Calculated properties

transition-state theory on r2SCAN+rVV10 (no better than guessing on published processes) run on amorphous Si3N4 with 4.3 NH2/nm² and 4.3 NH/nm² vs amorphous SiO2 with 4.1 OH/nm², initial uptake of dicarbonyl(cyclopentadienyl)(ethyl)ruthenium with no inhibitor, 10 Pa precursor partial pressure (remark: this method missed its lab check on sticking probabilities; first steps on ideal surfaces, not a film's selectivity; one patch of a glass that a learned potential made; the limits are for a further step that takes 1 s or no time; the slab has a lower form; this approach missed its lab check on selectivity; uptake on SiO2 is rough) finished: lower-bound estimate of the decadic logarithm of the uptake-rate ratio of Si3N4 to SiO2 at 350 °C = -6.5, upper bound on log10(r_Si3N4/r_SiO2) at 350 °C = -4.2